First-principles data

Task: estimate the r²SCAN+rVV10 result for an adatom of F on free-standing monolayer h-BN (remark: the conduction band edge is a weakly bound state; such values missed their lab check).
Answer: transition level below conduction band (0/-1) 4.12 eV

Task: estimate the r2SCAN meta-GGA result for vacant O site in amorphous InGaZnO₄ (averaged over samples) (remark: a learned potential made the glass; not checked against measurements; the RPA puts such levels lower in energy).
Answer: transition level below conduction band (+2/0, between each charge's most stable site) -0.42 eV

Q: What does DD-PBE0 give for N_O in amorphous In-Ga-Zn-O (In:Ga:Zn = 2:1:1) (at an O position whose bonds measured 1.92 and 2.02 Å to Zn and 2.09 and 2.15 Å to In before the defect was created) (remark: a learned potential made the glass; not checked against measurements, and a related check on crystals missed; a single hole may be bound too weakly; one site in one model)?
A: The transition level below conduction band (+1/0) is 0.95 eV, the transition level below conduction band (0/-1) is 1.50 eV, the transition level above valence band (+1/0) is 2.12 eV and the transition level above valence band (0/-1) is 1.57 eV.

Task: estimate the HSE06 hybrid DFT result for O-site vacancy in amorphous quaternary In–Ga–Zn–O, In:Ga:Zn = 3:2:1 (site-averaged (3 sites), O site coordinated by 1 In + 2 Ga) (remark: a learned potential made the glass; not checked against measurements; the RPA puts such levels lower in energy; some of its traps are shallow in r2SCAN, and may ionise in a larger cell).
Answer: transition level below conduction band (+2/0) -0.50 eV and transition level below conduction band (+2/0, with both charges kept at one site) -0.47 eV

Task: estimate the HISS result for F on O's site in amorphous In2O3 (at an O site originally bonded to In at 2.12 Å, In at 2.12 Å, In at 2.18 Å, In at 2.25 Å) (remark: a learned potential made the glass; not checked against measurements; one site in one model; the ion has left its site, so it's more like an interstitial near a neutral vacancy).
Answer: transition level below conduction band (+1/-1) -1.31 eV

Task: estimate the DD-PBE0 result for interstitial H in amorphous Ga2O3 (mean over sites) (remark: a learned potential made the glass; not checked against measurements).
Answer: transition level below conduction band (+1/-1) 0.48 eV, transition level below conduction band (+1/-1, after any downhill hop at each charge) 0.48 eV and transition level below conduction band (+1/-1, counting only the hydride at -1) 0.37 eV

Task: estimate the HSE06 (relaxed in HSE06) result for interstitial hydrogen in amorphous indium gallium zinc oxide (In:Ga:Zn = 3:1:2) (model 3 (168 atoms/cell)) (remark: a learned potential made the glass; not checked against measurements; the RPA puts such levels lower in energy).
Answer: transition level below conduction band (+1/-1, between each charge's most stable site, counting only the hydride at -1) -0.98 eV and transition level below conduction band (+1/-1, between each charge's most stable site) -0.67 eV

Task: estimate the HSE06 (relaxed in HSE06) result for the N dopant at the O site of amorphous Ga-Zn-O with cation ratio Ga:Zn = 1:5 (at an O position whose bonds to Zn were 1.93, 1.95, 1.95 and 2.02 Å long before the defect was created) (remark: a learned potential made the glass; not checked against measurements, and a related check on crystals missed; one site in one model).
Answer: transition level below conduction band (+1/0) 1.49 eV, transition level below conduction band (0/-1) 1.15 eV, transition level above valence band (+1/-1) 1.20 eV, transition level above valence band (+1/0) 1.04 eV and transition level above valence band (0/-1) 1.37 eV